1. Rb3Li2PdF9 (space group P-3m1): r2SCAN meta-GGA density of states effective mass for electrons 11 m0, conduction-band effective DOS at 300 K 8.6e+20 cm⁻³, gap to the next-higher conduction band 0.03 eV, mh 5.5 m0, hole density-of-states effective mass 8.2 m0, effective valence band density of states (300 K) 5.9e+20 cm⁻³